Pt4GeSi (P-6m2), at 6 GPa | DFT (PBEsol) | electronic density of states near the Fermi level (within about 0.2 eV) 0.462 states/eV per atom
monoclinic Li2NiTiS4 (P2/m, #10) | DFT (PBE) (remark: doubtful: it includes the strain energy of another functional's geometry) | enthalpy of formation -1.03 eV/atom